With PBEsol, we obtain for Σ3 (112)[1-10] symmetric tilt grain-boundary diffusion of interstitial B in CsCl-type RhAl (remark: not checked against measurements) a barrier height for diffusive migration along [1-10] of 1.42 eV, a barrier height for diffusive migration along [11-1] of 1.73 eV, an excess migration barrier over bulk for the easiest direction of 0.86 eV and a migration barrier in the easiest direction minus the bulk's, plus the segregation energy of -1.36 eV.

Calculations on a K-on-Cd substitution (KCd) in hawleyite (cadmium sulfide) (with the pure elements as reservoirs) with rev-vdW-DF2 with HSE06 band edges (remark: not checked against measurements) yield a formation energy (EF = Eg/2) of 0.76 eV and a defect charge state q (EF at midgap) of -1 e.

With DD-PBE0 on HSE06 geometries, we obtain for an Y-on-Zr substitution complexed with an Al-on-Zr substitution (YZr–AlZr) in monoclinic zirconia (charge -1, spin 1/2, about C1 symmetry, nucleus: Al with 6 O at 1.86 to 2.12 Å, part of the defect, 1.89 Å from the atom with the most spin) (remark: this charge is never the stable one; the isotropic part lacks core polarization) a ²⁷Al isotropic hyperfine coupling constant of -13.3 MHz and a ²⁷Al anisotropic hyperfine constant b (A∥ = a + 2b) of 0.84 MHz.

Calculations on interstitial hydrogen in amorphous indium–gallium–tin–zinc oxide, In:Ga:Sn:Zn = 2:1:1:2 with HSE06 (remark: a learned potential made the glass; probably too shallow; leaves out levels buried in the valence band) yield a standard deviation across sites of the occupied Kohn–Sham hydrogen level, in the -1 charge state of 0.18 eV.

Calculations on the gas-phase reaction Mn(iPr-amd)2 + HF → MnF(iPr-amd) + HiPr-amd (iPr-amd: N,N'-diisopropylacetamidinato) with ωB97M-V//PBE0-D3(BJ) (remark: not checked against measurements) yield a ΔG_rxn at 500 K and 1 bar of -29 kJ mol⁻¹.

Calculations on a Zn atom (bonded to 5 O; 3.80 Å from the defect) at an O vacancy holding one H (charge -1; as H on metal; the missing O was bonded to 1 In, 1 Ga and 1 Zn; nearest metals Zn at 1.7 Å, Ga at 1.7 Å, In at 2.3 Å, In at 2.8 Å and Zn at 3.2 Å) in amorphous In-Ga-Zn oxide (In:Ga:Zn = 2:1:3) with r2SCAN (remark: not checked against measurements; a learned potential made the glass; it may ionize in a larger cell; metals trap two of the electrons, and in HSE06 such forms are almost never as stable as charge +1; without the cell's charged background, about 0.2 eV higher per unit of positive charge; with the core hole its sign may differ) yield an initial-state Zn 1s core-level shift (CLS) from the mean Zn binding energy in the defect-free film of -0.65 eV and a Zn 1s BE shift (initial state only, same atom, defective minus pristine) of -0.07 eV.

Calculations on Ta/RuAl(110) (single adatom, bare surface) with RPBE (remark: the same calculation in r2SCAN+rVV10 missed its lab check on metal adatoms) yield an E_ads (vs. isolated atom, negative = bound) of -6.719 eV.

Calculations on the gas-phase ligand exchange Rh(EtCp)(chd) + AlCl3 → Rh(chd)Cl + Al(EtCp)Cl2 (chd: 1,3-cyclohexadiene) with ωB97M-V//ωB97X-D3(BJ) (remark: not checked against measurements) yield a reaction enthalpy ΔHr (298 K) of 138.6 kJ mol⁻¹, a ΔrG(100 °C, 1 bar) of 128.4 kJ mol⁻¹, a ΔrG(200 °C, 1 bar) of 126.1 kJ mol⁻¹, a ΔrG(300 °C, 1 bar) of 123.7 kJ mol⁻¹ and a ΔrG(400 °C, 1 bar) of 121.5 kJ mol⁻¹.

Calculations on an interstitial Cr atom complexed with Au at a substitutional site (Cr_i–Au_Si) in diamond cubic silicon (charge 0, spin 3/2, about C3v symmetry, nucleus: Si with 4 Si at 2.32 to 2.36 Å, 6.0 Å from the atom with the most spin, mean of 3 alike) with PBEsol on HSE06 geometries (remark: may be spin-contaminated; sensitive to the k-mesh; the isotropic part lacks core polarization) yield a ²⁹Si a_iso of 1.13 MHz and an A_dip(²⁹Si) (A∥ = A_iso + 2A_dip) of 0.50 MHz.

With r2SCAN, we obtain for a Ga atom (bonded to 4 O and 1 H; to 4 O without the defect; 1.57 Å from the defect) at an O vacancy holding one H (charge +1; as H on metal; the missing O was bonded to 3 Ga; nearest metals Ga at 1.6 Å, Ga at 1.9 Å, Ga at 2.3 Å, Ga at 3.2 Å and Ga at 3.6 Å) in amorphous Ga-Zn oxide (Ga:Zn = 5:1) (remark: such values missed their lab check; a learned potential made the glass; includes a lasting rearrangement of the glass) a gallium-71 quadrupolar coupling C_Q of -25.8 MHz and an asymmetry parameter of the nuclear quadrupole interaction of 0.64.

With rev-vdW-DF2, we obtain for Ni(CH2CHCH2)Cp adsorbed on Al/Ni-terminated NiAl(110) precovered with 5.3 CH3 per nm² (0.94 nm² cell) a maximum Ni-C bond length within the adsorbate of 2.15 angstrom and a r_max(C–C), adsorbate-internal bonds of 1.45 angstrom.

With r2SCAN, we obtain for interstitial C next to interstitial O in 4H-SiC in P63mc (4H polytype, charge -2, on the C site with 4 Si at 1.88 to 1.90 Å) (remark: such values missed their lab check) a C 1s binding energy shift relative to defect-free bulk in the initial-state approximation (single atom 0.7 Å from the defect centre) of -0.21 eV, a C 1s binding energy shift relative to defect-free bulk in the initial-state approximation (single atom 1.7 Å from the defect centre) of -1.80 eV, a C 1s binding energy shift relative to defect-free bulk in the initial-state approximation (single atom 2.3 Å from the defect centre) of -1.28 eV, a C 1s binding energy shift relative to defect-free bulk in the initial-state approximation (single atom 2.4 Å from the defect centre) of -1.28 eV, a C 1s binding energy shift relative to defect-free bulk in the initial-state approximation (single atom 2.6 Å from the defect centre) of -1.23 eV and a C 1s binding energy shift relative to defect-free bulk in the initial-state approximation (single atom 2.8 Å from the defect centre) of -1.30 eV.

With PBEsol on HSE06 geometries, we obtain for a Cd-on-Ga substitution complexed with a Cd-on-Ga substitution (CdGa–CdGa) in zinc blende gallium phosphide (charge -1, spin 1/2, about C2v symmetry, nucleus: Cd with 4 P at 2.48 to 2.52 Å, part of the defect, 2.52 Å from the atom with the most spin, mean of 2 alike) an atomic spin population (Voronoi partitioning) of 0.035 electrons.

With r²SCAN+rVV10, we obtain for an unsupported (101) nanosheet comprising 6 cationic layers of t-HfO2 (P42/nmc) (indexed on a 3.6 × 3.6 × 5.2 Å cell, bare, doped with 1 Al for Hf and 1 F for O per 45 Å² cell, dopants in the middle layers) (remark: not checked against measurements; the doped film is only metastable) a layer-resolved mean bond-vector change on doping, cation layer 1 from either surface, face-averaged of 0.16 angstrom, a layer-resolved mean bond-vector change on doping, cation layer 2 from either surface, face-averaged of 0.17 angstrom and a layer-resolved mean bond-vector change on doping, cation layer 3 from either surface, face-averaged of 0.22 angstrom.

Calculations on the band of the bend of OH bonded to Ga and In (mixed with the antisymmetric deformation of SiH3 bonded to O; the higher in wavenumber of 2 such; 2 modes per cell) at the reacting site before the step O-H* + O-SiH3* → (O)2SiH2* + H2 (earlier: SiH3(NiPr2) binds at O-H and loses NiPr2 as HNiPr2) on OH-terminated amorphous InGaZnO4 (6.9 OH nm⁻²) (1.2 nm² cell) with r²SCAN+rVV10 (remark: such values missed their lab check in r2SCAN+rVV10; one small patch, and a learned potential made the glass) yield a harmonic vibrational frequency of the band's lowest mode of 971 cm⁻¹, a ν̃_harm of the band's highest-wavenumber component of 1003 cm⁻¹, a harmonic wavenumber for polarization perpendicular to the surface of 995 cm⁻¹ and an IR frequency in the harmonic approximation, with the E-field along the surface of 974 cm⁻¹.

With HSE06, we obtain for Ga on Si's site next to S on O's site in alpha-quartz SiO2 in P3221 (charge +2, spin 1/2, about C1 symmetry, nucleus: O with 2 Si at 1.59 to 1.63 Å, 3.85 Å from the atom with the most spin) a ¹⁷O hyperfine coupling (Axx + Ayy + Azz)/3 of -3.06 MHz, an anisotropic ¹⁷O hyperfine coupling constant b (A∥ = a + 2b) of -0.68 MHz, a ¹⁷O CQ of -5.70 MHz, a nuclear quadrupole coupling asymmetry η of 0.21, an atomic spin population (Voronoi partitioning) of 0.003 electrons and an atomic p spin population ρp (PAW sphere) of 0.002 electrons.

Calculations on the Mn-H pair (Mn on Cu's site and interstitial H) in copper dialuminide in I4/mcm (θ phase structure, 96-site supercell, 4.38 Å apart, sharing no host neighbours, H beside 2 Al) with RPBE on rescaled r²SCAN geometries (remark: not checked against measurements; the functionals find different magnetic states) yield an Eb (positive if bound) of -0.021 eV.

With LAK on r²SCAN geometries, we obtain for a Ga atom (bonded to 5 O at 1.90 to 2.10 Å) in amorphous indium gallium oxide with an atomic In:Ga ratio of 2:1 (defect-free, quenched sample 4) (remark: such values missed their lab check; a learned potential made the glass) a gallium-71 quadrupolar coupling C_Q of 26.2 MHz.

Calculations on a Mo atom (bonded to 1 O at 2.38 Å, 1 B at 2.44 Å and 9 Mo at 2.61 to 3.19 Å; bonded to the added B; in the electrode's outer plane) at interstitial B (1.7 Å into the amorphous SiO2 from the electrode's outer plane) in a stack of amorphous SiO2 between Mo(110) electrodes with 1.8 more O per nm² with LAK ΔSCF on r²SCAN geometries (remark: atoms' shifts narrowly missed their lab check; one small model of the interface; the stack has a lower, rebuilt form; includes a wider rearrangement of the stack) yield a Mo 3d core-level shift relative to the same atom in the defect-free structure of -0.30 eV.

With DD-PBE0 on HSE06 geometries, we obtain for an Ag-on-Al substitution (AgAl) in α-alumina (charge -1, spin 1/2, about C1 symmetry, nucleus: O with 3 Al at 1.81 to 1.95 Å and 1 Ag at 2.02 Å, 2.02 Å from the atom with the most spin) (remark: the sign means little, as η is near 1) a ¹⁷O CQ of 2.58 MHz.

With LC-ωPBE-D3(BJ)/SMD//B3LYP-D4 with no outer waters and a literature proton hydration energy, we obtain for [Cu(C6H15NO3)(H2O)]²⁺(aq) + e⁻ ⇌ [Cu(C6H15NO3)(H2O)]⁺(aq) (ligand, in any protonation state: triethanolamine) (remark: the same calculation in ωB97M-V/SMD missed its lab check; the method's mean absolute error on like measurements is 0.44 V; a structure keeps a stray imaginary mode) a standard reduction potential vs. SHE of 0.28 V.

Calculations on Sc at the Σ17 (530)[001] symmetric tilt boundary in bcc Mo (most stable site, one solute atom per 0.87 nm²) with r2SCAN yield a nearest Mo neighbour distance from the Sc solute of 2.74 angstrom, a Bader charge of the Sc solute of 1.43 e and a Voronoi atomic volume of segregated Sc of 18.7 Å^3.

Calculations on the gas-phase abstraction RhH(CO)4 + F → Rh(CO)4 + HF with PW6B95-D3(BJ)//ωB97X-D3(BJ) (remark: the same calculation in ωB97M-V missed its lab check on activation energies) yield a ΔH‡ (298 K, doublet path, vs. separated reactants) of -118.7 kJ mol⁻¹.

Calculations on the reaction Ir(MeCp)(chd)* + O* → Ir(cyclo[CH2CHCHCHCHCH])(MeCp)* + OH* on Ir(100) (chd: 1,3-cyclohexadiene) with RPBE//rev-vdW-DF2 (remark: this method puts whole depositions too far uphill; an adsorbate's ring lies on the surface, and has nearly left its metal; a bond is so stretched that an adsorbate may be little more than its pieces) yield a ΔE_rxn (species adsorbed separately) of -0.58 eV.